Calculated properties

CaTm5MgS8 in Immm | DFT-r2SCAN | density 6.07 g/cm^3 | energy relative to competing phases 19 meV per atom | total density of states (TDOS) at E_F 0.21 per eV per atom
Zr2Te3 in R-3 | r2SCAN+rVV10 | density 6.62 g/cm^3 | energy relative to competing phases 2 meV per atom | E_coh 4.97 eV/atom | total density of states (TDOS) at E_F 0.43 per eV per atom
SrTa2Si4O14 in P21 | DFT-r2SCAN | density 4.38 g/cm^3 | E_coh 6.74 eV/atom
Ca2TiNbO6 in R3 | DFT-r2SCAN | density 4.14 g/cm^3 | energy relative to competing phases 97 meV per atom | E_coh 6.42 eV/atom
Zr2Se3 in C2/m | r2SCAN+rVV10 | density 6.09 g/cm^3 | energy relative to competing phases 11 meV per atom | E_coh 5.60 eV/atom | total density of states (TDOS) at E_F 0.49 per eV per atom
La4Ir6O19 in I23, spin-paired calculation | DFT-r2SCAN | density 8.95 g/cm^3 | E_coh 5.77 eV/atom | total density of states (TDOS) at E_F 0.569 per eV per atom
Bi2PTeI in R3m | rev-vdW-DF2 | density 7.20 g/cm^3 | energy relative to competing phases 51 meV per atom
MnFe3 in Fm-3m | DFT-r2SCAN | density 7.37 g/cm^3 | energy relative to competing phases 119 meV per atom | E_coh 4.19 eV/atom | total density of states (TDOS) at E_F 0.85 per eV per atom